Simulation summary

Calculations on monoclinic Cd5Pb3Sn2Se4Te6 in #5 with DFT-HSE06 (remark: doubtful: it includes the strain energy of another functional's geometry) yield a ΔEf of -0.43 eV per atom.
With DFT-HSE06, we obtain for hexagonal HfWN2 in #174 a theoretical bandgap energy of 0.00 eV.
With optB88-vdW, we obtain for tetragonal TaNbZn2 in #99 a density of states within about 0.4 eV of the Fermi energy of 0.823 states/eV per atom and an alloy formation enthalpy from the P4/nmm parent compounds TaZn and NbZn of -0.468 meV atom⁻¹.
Calculations on a neutral Ga vacancy (next to 2 As and 2 Sb) in InGa3As3Sb in Amm2 (32-atom cell, from the pure elements) with MACE-MPA-0 (machine-learned potential) yield an E_f of 1.51 eV.
With OFR2, we obtain for the Sb_Te defect (site 2 of 2) in trigonal NbWSe3Te in #156 (1 in 6) a density of states within about 0.4 eV of the Fermi energy of 0.554 states/eV per atom.
With DFT-HSE06, we obtain for the Rh_Ir defect in tetragonal LaIr2B2N in #139 (1 in 10) a ΔE_sub of -0.17 eV.
Calculations on orthorhombic Mg6Pd2AlGa in #25 with DFT-HSE06 (remark: doubtful: it includes the strain energy of another functional's geometry) yield an alloy formation enthalpy from the Pmmn parent compounds Mg3PdGa and Mg3PdAl of 0.745 meV atom⁻¹.
With DFT-PBEsol, we obtain for cubic AuIn2 in #225 a density of states within about 0.4 eV of the Fermi energy of 0.318 states/eV per atom.
Calculations on a (010)-oriented surface of orthorhombic Rb2TlBr3 in #71 (10.1 Å film) with DFT-PBEsol yield an electron affinity χ of 1.70 eV.
Calculations on tetragonal AgGa2AsSe2 in #119 with DFT-r2SCAN yield a lattice parameter along the a axis of 3.985 Å, a unit-cell parameter c of 18.30 Å, a crystallographic density Dx of 5.486 g/cm^3, an avg. NN distance rNN of 2.478 Å and a shortest interatomic contact of 2.442 Å.
With HSE06+D3, we obtain for a nanosheet of monoclinic HfZrS4 in #12 (1 layer) an electron affinity χ of 5.02 eV.
Calculations on the Ti_Sc defect in tetragonal Sc2CdSe4 in #141 (1 in 8) with MS0 (remark: doubtful) yield a net magnetic moment of the simulation cell (spin only) of 1 μ_B.
Calculations on the neutral Y_Pt defect (5-fold site) in tetragonal Y2Pt3AgGe4 in #115 (30-atom cell) with DFT-r2SCAN yield a mean radial displacement of the defect's first coordination shell (positive outward) of 0.284 Å and a maximum host-atom displacement of 0.395 Å.
Calculations on Lu substituting for Sc (6-fold site) in Sc5InAl2 in I4/mcm (1 in 20) with rev-vdW-DF2 (remark: doubtful: it includes the strain energy of another functional's geometry) yield a ΔE_sub of 0.22 eV.
Calculations on the neutral Vac_Rb defect (next to 2 Br, 3 Cl and 1 H) in monoclinic Rb4HCl2Br in #10 (32-atom cell, from the pure elements) with PET-OMat-S (machine-learned potential) yield an E_f of 2.24 eV.
Calculations on RuRh5Al6 in Immm with DFT-HSE06 yield a density of states within about 0.4 eV of the Fermi energy of 0.122 states/eV per atom.
Calculations on a (11-20)-oriented surface of hexagonal Zr2TiN in #194 (6.3 Å film) with DFT-r2SCAN yield an avg. NN distance rNN of 2.318 Å, a vertical distance between the film's topmost and bottommost nuclei of 4.836 Å and a shortest interatomic contact of 2.072 Å.
Calculations on a (100)-oriented surface of monoclinic InGa2P3 in #5 (11.8 Å film) with HISS+SOC yield a theoretical min. direct gap of 2.184 eV.
Calculations on BaSrBiAt in R3m with DFT-PBEsol yield a compression modulus of 22 GPa.
Calculations on the neutral S_i defect in trigonal Sr3SSe2 in #164 (24-atom cell, from the pure elements) with AM05 (remark: doubtful: it includes the strain energy of another functional's geometry) yield an E_f of 1.19 eV.
Calculations on orthorhombic Zr8C5N in #71 with DFT-r2SCAN yield a crystallographic density Dx of 6.460 g/cm^3, an avg. NN distance rNN of 2.300 Å, a lattice parameter along the a axis of 6.646 Å, a unit-cell edge length b of 6.686 Å, a unit-cell parameter c of 9.299 Å and a mean nearest-neighbour (NN) distance of nitrogen for a coordination number of 6 of 2.287 Å.
With DFT-r2SCAN, we obtain for a (001)-oriented surface of tetragonal GdVO4 in #88 (11.3 Å film) a maximum local spin moment of 6.935 μ_B.
Calculations on orthorhombic LuScPd2 in #71 with DFT-PBEsol yield a lattice parameter along the a axis of 4.712 Å, a unit-cell edge length b of 4.716 Å, a unit-cell parameter c of 6.651 Å, a crystallographic density Dx of 9.723 g/cm^3, an avg. NN distance rNN of 2.884 Å and a mean nearest-neighbour (NN) distance of lutetium for a coordination number of 8 of 2.885 Å.
With optB88-vdW, we obtain for a (10-10)-cut slab of Ca2MgIn6 (about 11 Å thick (on the ordered crystal's own axes)) a vacuum work function of 3.65 eV.
With SevenNet-l3i5+D3(BJ) (machine-learned potential), we obtain for monoclinic HfTiSe4 in #7 a cell volume per atom of 21.0 Å³/atom.
Calculations on the (110) surface of Hf2ZrCo3 in P4/mmm (4.4 Å film) with DFT-HSE06 yield a net magnetization of 0.14 μB per atom.
Calculations on O substituting for N (next to 5 Ti and 1 Zr) in ZrTi2Nb2N5 in I4mm (1 in 25) with DFT-PBEsol yield a density of states within about 0.4 eV of the Fermi energy of 0.421 states/eV per atom.
Calculations on tetragonal HfPtPdCu in #119 with DFT-PBEsol (remark: without LO-TO splitting) yield a highest-frequency Γ mode without LO–TO splitting of 187 cm^-1.
With DFT-HSE06, we obtain for a nanosheet of tetragonal FeCuO in #129 (1 layer) (remark: not the ground state) a theoretical bandgap energy of 0.00 eV.
Calculations on a neutral Ca vacancy in CaPd2P2 in P2/m (30-atom cell, from the pure elements) with optB88-vdW (remark: doubtful: it includes the strain energy of another functional's geometry) yield an E_f of 3.46 eV.
With PBEsol0, we obtain for monoclinic In2Al6As6BiSb in #8 a theoretical bandgap energy of 1.23 eV.
Calculations on the S_Se defect (site 4 of 4) in orthorhombic W3ReSe8 in #44 (1 in 16) with r2SCAN+rVV10 yield a density of states within about 0.4 eV of the Fermi energy of 0.168 states/eV per atom.